Calculated properties

r²SCAN gives InAuLi2Cl6 [#146] an ε(0) of 10.7.
PBEsol gives Tl2Y2TeS3 [#8] an ε(0) of 25.2.
r²SCAN gives CdKSbBr5Cl [#1] an ε(0) of 11.9.
PBEsol predicts that Na2TlBiI4Br2 [P1] has an ε(0) of 12.9.